First-principles data

| Formula | Space group | System | Method | Remark | Result |
|---|---|---|---|---|---|
| SiCl₃I* on Si/Ti-terminated Ti₅Si₃(0001) | - | - | optB88-vdW//rev-vdW-DF2 | the same calculation in rev-vdW-DF2 missed its lab check on binding energies; the program warned about an electronic state | harmonic Gibbs free energy of adsorption at 10 Pa and 200 °C -1.30 eV; harmonic Gibbs free energy of adsorption at 10 Pa and 300 °C -1.04 eV; harmonic Gibbs free energy of adsorption at 10 Pa and 400 °C -0.79 eV |
| bare Pd(111) surface | - | C atom (in CH3; bonded to 3 H, and to Pd of the surface; one of 2 alike) of reacted InMe3 (split into CH3In (on Pd) and 2 × CH3 (on Pd)), adsorbed at an areal density of 0.95/nm² | RPBE ΔSCF on r²SCAN+rVV10 geometries | not checked against measurements; other products may be lower | C 1s CLS (ref.: C bonded to 3 H and In in InMe3 gas, WF of adsorbate-free surface added) -1.29 eV |
| diamond cubic Si | Fd-3m, no. 227 | Oᵢ–Al_{Si} pair, μ_tot(q = 0) = 1 μB, μ_tot(q = -1) = 0 μB | HSE06 hybrid DFT | one charge is never the lowest (negative U); from an extrapolated curve; such barriers missed their lab check, and real ones can be far lower | classical barrier to electron trapping by the defect in charge state 0, from configuration-coordinate curves 0.45 eV; electron capture barrier from Marcus theory (initial charge state 0) 0.59 eV; classical activation energy for hole capture at charge -1, from the CC diagram 0.00 eV; nonradiative hole capture barrier in the Marcus approximation, charge state -1 before capture 0.00 eV |
| Ni3Si | Pm-3m | Zn migration by the vacancy mechanism, on Ni's site, paired with a vacancy of Ni | PBEsol on r²SCAN geometries | the same calculation in r2SCAN missed its lab check; an upper bound | activation energy of diffusion at a fixed vacancy concentration 0.95 eV |
| monoclinic HfO2 | P21/c | vanadium (V, which isn't a vacancy) on Hf's site, charge -2, spin 3/2, about C1 symmetry, nucleus: O with 3 Hf at 2.09 to 2.19 Å and 1 V at 2.20 Å, 2.2 Å from the atom with the most spin | r²SCAN on HSE06 geometries | - | oxygen-17 quadrupole coupling constant (QCC) -0.84 MHz; integrated spin magnetization in the atom's Voronoi volume 0.033 electrons |
| sphalerite-type GaN with Li and Ta occupying 16.7% and 16.7% of the cation sublattice, respectively | - | stress-free, Ga₃₂Li₈Ta₈N₄₈ SQS supercell, one configuration | DFT-LDA | not checked against measurements | a lattice parameter 4.519 Å |
| CoAl | Pm-3m | randomly placed interstitial O atoms, 11.8 per 100 lattice sites, begun with parallel moments, atoms at rest, averaged over directions | r²SCAN + Kubo-Greenwood on PBEsol geometries | not checked against measurements; some moments ended antiparallel, which may not be the lowest order; the interstitials may not be on their most stable site; another site could change it twofold or more; not fully relaxed; this functional tends to overestimate metals' moments | residual resistivity ρ_↑ of the spin channel parallel to the initial magnetic moments 380 μΩ-cm; single-spin-channel residual resistivity ρ0 (spin antiparallel to the initial magnetisation) 800 μΩ-cm |
| gas-phase dissociation Hf(NHMe)(NMe2)3⁻ → Hf(NHMe)(NMe2)2⁻ + NMe2 | - | - | ωB97M-V//ωB97X-D3(BJ) | not checked against measurements; the ion is at best metastable | E_diss at 0 K 3.21 eV |